Computed values

DFT (r2SCAN) run on La3GdCu2O8 in P4mm, #99 finished: electron density of states mass = 1.5 m_e, effective density of conduction states at 300 K = 4.5e+19 per cm³, distance to the next conduction band of its spin = 0.16 eV, hole mass = 0.52 m_e, hole density of states mass = 1.7 m_e, effective density of valence states at 300 K = 5.5e+19 per cm³
r2SCAN+U+rVV10 run on KLiVCl6 in C2, #5 finished: electron density of states mass = 7.5 m_e, effective density of conduction states at 300 K = 5.1e+20 per cm³, distance to the next conduction band of its spin = 0.03 eV, distance to the conduction bottom of the other spin = 0.84 eV, hole mass = 5.6 m_e, hole density of states mass = 5.5 m_e
r2SCAN+rVV10 run on Na2Pb3ThS6 in C2/m finished: electron density of states mass = 0.45 m_e, effective density of conduction states at 300 K = 7.6e+18 per cm³, distance to the next conduction band = 0.31 eV, hole mass = 0.55 m_e, hole density of states mass = 0.55 m_e, effective density of valence states at 300 K = 1e+19 per cm³
DFT (r2SCAN) run on LiScSi2O6 clinopyroxene in C2/c, #15 finished: electron density of states mass = 9.6 m_e, effective density of conduction states at 300 K = 7.4e+20 per cm³, distance to the next conduction band = 0.00 eV, hole mass = 4.2 m_e, hole density of states mass = 7.2 m_e, effective density of valence states at 300 K = 4.8e+20 per cm³
DFT (r2SCAN) run on K3Ba2NpO6 in C2/m, #12 finished: electron density of states mass = 7.9 m_e, effective density of conduction states at 300 K = 5.6e+20 per cm³, distance to the next conduction band of its spin = 0.00 eV, distance to the conduction bottom of the other spin = 0.48 eV, hole mass = 25 m_e, hole density of states mass = 11 m_e
r2SCAN+rVV10 run on C9H7N3 in P-1, #2 finished: electron density of states mass = 2.3 m_e, effective density of conduction states at 300 K = 8.9e+19 per cm³, distance to the next conduction band = 0.35 eV, hole mass = 6.6 m_e, hole density of states mass = 5.2 m_e, effective density of valence states at 300 K = 3e+20 per cm³
r2SCAN+rVV10 run on YBiOSe2 in P4/nmm, #129 finished: electron density of states mass = 0.80 m_e, effective density of conduction states at 300 K = 1.8e+19 per cm³, distance to the next conduction band = 0.13 eV, hole mass = 0.19 m_e, hole density of states mass = 1.1 m_e, effective density of valence states at 300 K = 2.8e+19 per cm³
r2SCAN+rVV10 run on KBrCl6 in C2/m, #12 finished: electron density of states mass = 3.5 m_e, effective density of conduction states at 300 K = 1.6e+20 per cm³, distance to the next conduction band = 0.12 eV, hole mass = 2.1 m_e, hole density of states mass = 4.1 m_e, effective density of valence states at 300 K = 2.1e+20 per cm³
DFT (r2SCAN) run on TbHoO2(OH)2 in Pm finished: electron density of states mass = 0.47 m_e, effective density of conduction states at 300 K = 8e+18 per cm³, distance to the next conduction band = 0.53 eV, hole mass = 1.7 m_e, hole density of states mass = 2.3 m_e, effective density of valence states at 300 K = 8.7e+19 per cm³
r2SCAN+U run on Li2Co(PO4)F in Pnma, #62 finished: electron density of states mass = 33 m_e, effective density of conduction states at 300 K = 4.8e+21 per cm³, distance to the next conduction band of its spin = 0.00 eV, hole mass = 4.3 m_e, hole density of states mass = 4.1 m_e, effective density of valence states at 300 K = 2.1e+20 per cm³
DFT (r2SCAN) run on Ac2P3N7 in C2/c finished: electron density of states mass = 1.5 m_e, effective density of conduction states at 300 K = 4.7e+19 per cm³, distance to the next conduction band = 0.00 eV, hole mass = 2.3 m_e, hole density of states mass = 5.3 m_e, effective density of valence states at 300 K = 3.1e+20 per cm³
DFT (r2SCAN) run on Na5UO2(HSO4)(SO4)3·H2O in P-1, #2 finished: electron density of states mass = 36 m_e, effective density of conduction states at 300 K = 5.5e+21 per cm³, distance to the next conduction band = 0.00 eV, hole mass = 13 m_e, hole density of states mass = 11 m_e, effective density of valence states at 300 K = 9.2e+20 per cm³
DFT (r2SCAN) run on KBe4P3 in P4/mmm, #123 finished: electron density of states mass = 0.45 m_e, effective density of conduction states at 300 K = 7.5e+18 per cm³, distance to the next conduction band = 1.31 eV, hole mass = 0.42 m_e, hole density of states mass = 2.3 m_e, effective density of valence states at 300 K = 8.7e+19 per cm³
r2SCAN+rVV10 run on Tc(HF2)F4 in P-1, #2 finished: electron density of states mass = 16 m_e, effective density of conduction states at 300 K = 1.6e+21 per cm³, distance to the next conduction band of its spin = 2.81 eV, distance to the conduction bottom of the other spin = 0.85 eV, hole mass = 9.3 m_e, hole density of states mass = 6.5 m_e
r2SCAN+rVV10 run on cubic antiperovskite K3OBr finished: electron density of states mass = 0.39 m_e, effective density of conduction states at 300 K = 6.1e+18 per cm³, distance to the next conduction band = 1.53 eV, hole mass = 1.8 m_e, hole density of states mass = 5.5 m_e, effective density of valence states at 300 K = 3.2e+20 per cm³
r2SCAN+U+rVV10 run on RbIn2TiI6 in P1, #1 finished: electron density of states mass = 5.0 m_e, effective density of conduction states at 300 K = 2.8e+20 per cm³, distance to the next conduction band of its spin = 0.04 eV, distance to the conduction bottom of the other spin = 0.76 eV, hole mass = 1.3 m_e, hole density of states mass = 2.1 m_e